Calculated properties

At the RPBE level, Au [Fm-3m] shows a bulk modulus B0 of 122 GPa. When it is measured, the bulk modulus is 180 GPa (fcc).
According to MACE-MPA-0 (machine-learned potential), NiAgAl2 [R-3m] has a bulk modulus B0 of 101 GPa.